At the r2SCAN level, ZnBeGe2N4 (space group I-4) shows an elastic constant C<sub>11</sub> of 295 GPa, an elastic constant C<sub>12</sub> of 138 GPa, an elastic constant C<sub>13</sub> of 149 GPa, an elastic constant C<sub>33</sub> of 314 GPa, an elastic constant C<sub>44</sub> of 172 GPa and an elastic constant C<sub>66</sub> of 164 GPa. At the r2SCAN level, ABW-type LiZnPO<sub>4</sub>·H<sub>2</sub>O shows an elastic constant C<sub>11</sub> of 83.4 GPa, an elastic constant C<sub>12</sub> of 44.1 GPa, an elastic constant C<sub>13</sub> of 12.6 GPa, an elastic constant C<sub>22</sub> of 64.3 GPa, an elastic constant C<sub>23</sub> of 20.5 GPa and an elastic constant C<sub>33</sub> of 64.2 GPa. According to r2SCAN, Zn2BeO3 (space group Imm2) has an elastic constant C<sub>44</sub> of 98.1 GPa, an elastic constant C<sub>55</sub> of 88.4 GPa and an elastic constant C<sub>66</sub> of 33.6 GPa. At the r2SCAN+rVV10 and r2SCAN level, Ag4ZrSe4 (space group I-42m) shows an elastic constant C<sub>11</sub> of 76.2 GPa, an elastic constant C<sub>12</sub> of 39.6 GPa, an elastic constant C<sub>13</sub> of 42.1 GPa, an elastic constant C<sub>33</sub> of 55.6 GPa, an elastic constant C<sub>44</sub> of 6.4 GPa and an elastic constant C<sub>66</sub> of 23.6 GPa.